First-principles data

Compound & Space group & System & Theory & Result \\
\hline
barium hafnium oxide Ba$_{2}$Hf$_{3}$O$_{8}$ & C2/m & hole transport & r²SCAN+SOC & Seebeck coefficient at 300 K and a carrier concentration of 1e+18 cm⁻³ 766 μV/K; Seebeck coefficient at 300 K and a carrier concentration of 1e+19 cm⁻³ 567 μV/K; Seebeck coefficient at 300 K and a carrier concentration of 1e+20 cm⁻³ 369 μV/K; Seebeck coefficient at 300 K and a carrier concentration of 1e+21 cm⁻³ 173 μV/K \\
CuCo2(AsO4)2 & P-1 & - & r²SCAN+U and HSE06 & wavenumber of the most intense infrared band 768 cm⁻¹; integrated molar absorption coefficient of the strongest IR band 1239 km/mol; infrared intensity sum 6667 km/mol; highest LO frequency of the IR-active modes 911 cm⁻¹ \\